Simulation summary

| Formula | Space group | System | Method | Remark | Result |
|---|---|---|---|---|---|
| trigonal Mg$_6$S$_2$SeTe$_3$ | #157 | +1% biaxial strain in the (0001) plane | GGA-PBEsol | - | energy difference ΔE with respect to the unstrained lattice 1.149 meV/atom; mean biaxial stress (tension positive) 0.659 GPa |
| trigonal silver gallium sulfide | #156 | +3% uniaxial strain along [11-20], other dimensions held | PET-OMat-S (machine-learned potential) | - | energy difference ΔE with respect to the unstrained lattice -0.352 meV/atom; stress along the uniaxial loading direction (positive for tension) 0.737 GPa |
| ilmenite-type zinc metastannate | - | -3% uniaxial strain along [0001], other dimensions held | CHGNet 0.3.0 (machine-learned potential) | - | energy difference ΔE with respect to the unstrained lattice 4.662 meV/atom; stress along the uniaxial loading direction (positive for tension) -4.394 GPa |
| In2Al3P5 | R3m | +1.5% biaxial strain in the (10-10) plane, other dimensions held | SevenNet-l3i5+D3(BJ) (machine-learned potential) | - | energy difference ΔE with respect to the unstrained lattice 5.235 meV/atom; mean biaxial stress (tension positive) 2.456 GPa |
| tetragonal Na$_4$O$_5$U | #87 | +1.5% uniaxial strain along [001] | PET-OMat-S (machine-learned potential) | - | energy difference ΔE with respect to the unstrained lattice 1.125 meV/atom; stress along the uniaxial loading direction (positive for tension) 1.734 GPa |
| monoclinic tungsten pentoxide | #15 | -2% biaxial strain in the (001) plane | HSE06 | - | energy difference ΔE with respect to the unstrained lattice 10.96 meV/atom; mean biaxial stress (tension positive) -7.296 GPa |
| monoclinic Hf$_2$Mn$_2$Si$_4$VZr | #8 | +1.6% uniaxial strain along [010] | GGA-PBEsol | - | energy difference ΔE with respect to the unstrained lattice 1.838 meV/atom; stress along the uniaxial loading direction (positive for tension) 2.450 GPa |
| monoclinic Cu$_6$GeSc$_2$ | #12 | +1.5% uniaxial strain along [100] | GGA-PBEsol | doubtful | energy difference ΔE with respect to the unstrained lattice 1.599 meV/atom |
| Cd2Zn3S2Te3 | R3m | +1% biaxial strain in the (0001) plane | Stillinger-Weber (force field) | - | energy difference ΔE with respect to the unstrained lattice 1.915 meV/atom; mean biaxial stress (tension positive) 1.114 GPa |
| cubic CdGeMg | #216 | +1.5% uniaxial strain along [111] | PET-OMAD-S (machine-learned potential) | - | energy difference ΔE with respect to the unstrained lattice 0.959 meV/atom; stress along the uniaxial loading direction (positive for tension) 0.995 GPa |
| trigonal ordered Cd$_{0.75}$Zn$_{0.25}$S$_{0.75}$Te$_{0.25}$ | #156 | -2% uniaxial strain along [11-20] | SevenNet-0+D3(BJ) (machine-learned potential) | - | energy difference ΔE with respect to the unstrained lattice 0.446 meV/atom; stress along the uniaxial loading direction (positive for tension) -0.511 GPa |
| epsilon-Au$_3$In | - | +0.75% biaxial strain in the (001) plane | SOGGA | doubtful | energy difference ΔE with respect to the unstrained lattice 0.924 meV/atom |
| RuPt | P4/mmm | +1.12% shear strain between [001] and [100] | PET-OMAD-S (machine-learned potential) | - | energy difference ΔE with respect to the unstrained lattice 1.110 meV/atom; shear stress τ 2.223 GPa |
| Ru4Cu | I4/m | +5.4% shear strain between [100] and [001] | MACE-MPA-0 (machine-learned potential) | - | energy difference ΔE with respect to the unstrained lattice 20.70 meV/atom; shear stress τ 8.966 GPa |
| tetragonal FeMgPd$_6$ | #123 | +2% biaxial strain in the (001) plane, other dimensions held | GGA-PBEsol | - | energy difference ΔE with respect to the unstrained lattice 12.12 meV/atom; mean biaxial stress (tension positive) 6.443 GPa |
| orthorhombic PdSiZr | #62 | +4.5% biaxial strain in the (001) plane | GGA-PBEsol | - | energy difference ΔE with respect to the unstrained lattice 59.31 meV/atom; mean biaxial stress (tension positive) 12.15 GPa |
| α-PbO2-type tin dioxide | - | +1.2% uniaxial strain along [001] | rigid-ion Morse (force field) | - | energy difference ΔE with respect to the unstrained lattice 1.513 meV/atom; stress along the uniaxial loading direction (positive for tension) 3.417 GPa |
| rhombohedral As$_3$Ga$_7$N$_2$P$_2$ | #160 | +2.4% shear strain between [0001] and [1-100] | r²SCAN | - | energy difference ΔE with respect to the unstrained lattice 1.594 meV/atom; shear stress τ 1.156 GPa |
| tetragonal Ag$_2$BaCuIn | #107 | -3% uniaxial strain along [001] | PET-OMat-S (machine-learned potential) | - | energy difference ΔE with respect to the unstrained lattice 2.039 meV/atom; stress along the uniaxial loading direction (positive for tension) -0.891 GPa |
| Ba4Ta2O9 | P63/m | +2.4% uniaxial strain along [1-100] | GGA-PBEsol | - | energy difference ΔE with respect to the unstrained lattice 2.727 meV/atom; stress along the uniaxial loading direction (positive for tension) 2.189 GPa |
| Bi2TeO6 | Cmce | +1% uniaxial strain along [010] | MACE-MPA-0 (machine-learned potential) | - | energy difference ΔE with respect to the unstrained lattice 0.400 meV/atom; stress along the uniaxial loading direction (positive for tension) 0.934 GPa |
| hexagonal Cu$_4$PdSr | #187 | +1.5% biaxial strain in the (0001) plane | GGA-PBEsol | - | energy difference ΔE with respect to the unstrained lattice 2.517 meV/atom; mean biaxial stress (tension positive) 2.232 GPa |
| TlSnSbBr6 | P312 | -1.2% biaxial strain in the (0001) plane | PET-OMAD-S (machine-learned potential) | - | energy difference ΔE with respect to the unstrained lattice 0.761 meV/atom; mean biaxial stress (tension positive) -0.273 GPa |
| hexagonal cesium cobalt trichloride | #194 | +2.25% biaxial strain in the (0001) plane | MACE-MPA-0 (machine-learned potential) | - | energy difference ΔE with respect to the unstrained lattice 2.370 meV/atom; mean biaxial stress (tension positive) 0.554 GPa |
| trigonal ordered Sn$_{1.25}$Si$_{0.75}$Pb | #156 | +3% biaxial strain in the (11-20) plane | PET-OMat-S (machine-learned potential) | - | energy difference ΔE with respect to the unstrained lattice 12.06 meV/atom; mean biaxial stress (tension positive) 1.806 GPa |
| cubic BaKP | #216 | -1.2% biaxial strain in the (110) plane | GGA-PBEsol | - | energy difference ΔE with respect to the unstrained lattice 1.655 meV/atom; mean biaxial stress (tension positive) -0.547 GPa |
| rhombohedral Cd$_5$Se$_7$Zn$_2$ | #160 | +1.5% biaxial strain in the (0001) plane, other dimensions held | SevenNet-0 (machine-learned potential) | - | energy difference ΔE with respect to the unstrained lattice 4.012 meV/atom; mean biaxial stress (tension positive) 1.481 GPa |
| cubic Fe$_5$Hf | #216 | +2% biaxial strain in the (001) plane | GGA-PBEsol | - | energy difference ΔE with respect to the unstrained lattice 7.975 meV/atom; mean biaxial stress (tension positive) 5.275 GPa |
| tetragonal barium titanate | #99 | -1.2% uniaxial strain along [110] | GGA-PBEsol | - | energy difference ΔE with respect to the unstrained lattice 1.642 meV/atom; stress along the uniaxial loading direction (positive for tension) -3.342 GPa |
| Ta2MoOs | Fm-3m | +4.5% biaxial strain in the (111) plane | PET-OMat-S (machine-learned potential) | - | energy difference ΔE with respect to the unstrained lattice 81.53 meV/atom; mean biaxial stress (tension positive) 17.31 GPa |
| rhombohedral cesium iodate | #160 | -0.8% biaxial strain in the (0001) plane | r²SCAN | - | energy difference ΔE with respect to the unstrained lattice 0.660 meV/atom; mean biaxial stress (tension positive) -0.461 GPa |
| monoclinic Pb$_2$SSnSrTe$_3$ | #6 | +2% uniaxial strain along [100] | r²SCAN | - | energy difference ΔE with respect to the unstrained lattice 1.250 meV/atom; stress along the uniaxial loading direction (positive for tension) 0.604 GPa |